Computed values

Task: estimate the r2SCAN meta-GGA result for interstitial Cu in bixbyite In2O3 [Ia-3].
Answer: excess volume of the cell with one added Cu atom over the pristine cell 16.0 Å3 and change in the cell's net magnetic moment due to a single copper interstitial 0.00 Bohr magnetons

Q: What does r2SCAN meta-GGA give for a Cu interstitial defect in NiSi64 [R-3m, rhombohedral]?
A: The excess volume of the cell with one added Cu atom over the pristine cell is 6.5 Å3 and the change in the cell's net magnetic moment due to a single copper interstitial is 0.00 Bohr magnetons.